DFT results

Calculations on Co2O3F in Cmce with r2SCAN+U shifted to the HSE06 gap yield a refractive index at 589 nm (along a) of 4.06, a refractive index at 589 nm (along b) of 4.06 and a refractive index at 589 nm (along c) of 3.94.
With r2SCAN+rVV10 shifted to the HSE06 gap, we obtain for Ta3TeIBr6 in P3m1 a refractive index at 589 nm (across c) of 2.40 and a refractive index at 589 nm (along c) of 2.98.
Calculations on ordered Mg0.5Cd0.5In2S4 in R3m with r2SCAN shifted to the HSE06 gap yield a refractive index at 589 nm (across c) of 2.70 and a refractive index at 589 nm (along c) of 2.68.
With r2SCAN shifted to the HSE06 gap, we obtain for AcCoH6 in R-3m a refractive index at 589 nm (across c) of 2.32 and a refractive index at 589 nm (along c) of 2.35.
Calculations on Bi3W2SbO12 in P1 with r2SCAN shifted to the HSE06 gap yield a refractive index at 589 nm (at 15° from b) of 2.39, a refractive index at 589 nm (at 20° from a) of 2.44 and a refractive index at 589 nm (at 20° from c) of 2.47.
With r2SCAN+U shifted to the HSE06 gap, we obtain for beta-sodium titanium pyrophosphate a refractive index at 589 nm (along c) of 1.64, a refractive index at 589 nm (along b) of 1.65 and a refractive index at 589 nm (perpendicular to the bc plane) of 1.69.
Calculations on BaPuBr4 in C2/c with r2SCAN+rVV10 shifted to the HSE06 gap yield a refractive index at 589 nm (along b) of 2.03, a refractive index at 589 nm (perpendicular to the bc plane) of 2.08 and a refractive index at 589 nm (along c) of 3.00.
Calculations on Cs3CeY2S6 in C2/m with r2SCAN+rVV10 shifted to the HSE06 gap yield a refractive index at 589 nm (perpendicular to the ab plane) of 2.02, a refractive index at 589 nm (along b) of 2.08 and a refractive index at 589 nm (along a) of 2.08.
With r2SCAN+rVV10 shifted to the HSE06 gap, we obtain for Li2TlLaBr6 in R3 a refractive index at 589 nm (across c) of 1.96 and a refractive index at 589 nm (along c) of 1.92.
Calculations on fergusonite yttrium niobate in C2/c with r2SCAN shifted to the HSE06 gap yield a refractive index at 589 nm (along b) of 2.09, a refractive index at 589 nm (nearly perpendicular to the bc plane) of 2.12 and a refractive index at 589 nm (at 8° from c) of 2.20.
With r2SCAN shifted to the HSE06 gap, we obtain for KBaInF6 in P-31c a refractive index at 589 nm (across c) of 1.46 and a refractive index at 589 nm (along c) of 1.43.
Calculations on NaTiGe(PO4)3 in R-3 with r2SCAN shifted to the HSE06 gap yield a refractive index at 589 nm (across c) of 1.75 and a refractive index at 589 nm (along c) of 1.77.
With r2SCAN shifted to the HSE06 gap, we obtain for Ca(HSeO3)2·H2O in P-1 a refractive index at 589 nm (at 45° from c) of 1.71, a refractive index at 589 nm (at 44° from a) of 1.72 and a refractive index at 589 nm (at 28° from b) of 1.79.
Calculations on MnFeCl4 in C2/m with r2SCAN+U+rVV10 shifted to the HSE06 gap yield a refractive index at 589 nm (perpendicular to the ab plane) of 1.85, a refractive index at 589 nm (along a) of 1.91 and a refractive index at 589 nm (along b) of 1.92.
With r2SCAN shifted to the HSE06 gap, we obtain for Rb2PtF4 in P4/mmm a refractive index at 589 nm (across c) of 1.55 and a refractive index at 589 nm (along c) of 1.61.
With r2SCAN+rVV10 shifted to the HSE06 gap, we obtain for C10H15AuClOP in P-1 a refractive index at 589 nm (at 43° from b) of 1.73, a refractive index at 589 nm (at 34° from a) of 1.89 and a refractive index at 589 nm (at 23° from c) of 1.95.
Calculations on Ba3CoO5 in I4/mcm with r2SCAN+U shifted to the HSE06 gap yield a refractive index at 589 nm (across c) of 2.24 and a refractive index at 589 nm (along c) of 2.35.
With r2SCAN shifted to the HSE06 gap, we obtain for Li2CuNbS4 in Pmn21 a refractive index at 589 nm (along a) of 3.19, a refractive index at 589 nm (along b) of 2.66 and a refractive index at 589 nm (along c) of 3.17.
With r2SCAN+rVV10 shifted to the HSE06 gap, we obtain for PtAt2Br2 in Cmmm a refractive index at 589 nm (along a) of 2.61, a refractive index at 589 nm (along b) of 4.62 and a refractive index at 589 nm (along c) of 5.33.
With r2SCAN shifted to the HSE06 gap, we obtain for KY2CuS4 in Cmcm a refractive index at 589 nm (along a) of 2.50, a refractive index at 589 nm (along b) of 2.42 and a refractive index at 589 nm (along c) of 2.58.
With r2SCAN+rVV10 shifted to the HSE06 gap, we obtain for CsAmPS4 in P21/m a refractive index at 589 nm (at 33° from c) of 2.43, a refractive index at 589 nm (along b) of 2.59 and a refractive index at 589 nm (at 11° from a) of 2.78.
With r2SCAN shifted to the HSE06 gap, we obtain for Mg2Si2As3P in C2 a refractive index at 589 nm (along b) of 3.20, a refractive index at 589 nm (along c) of 3.20 and a refractive index at 589 nm (perpendicular to the bc plane) of 3.28.
With r2SCAN shifted to the HSE06 gap + spin-orbit coupling, we obtain for Na2TeBr6 in R-3 a refractive index at 589 nm (across c) of 2.44 and a refractive index at 589 nm (along c) of 2.45.
With r2SCAN+rVV10 shifted to the HSE06 gap, we obtain for CsAlSe2 in C2/c a refractive index at 589 nm (along b) of 2.07, a refractive index at 589 nm (perpendicular to the bc plane) of 2.07 and a refractive index at 589 nm (along c) of 2.15.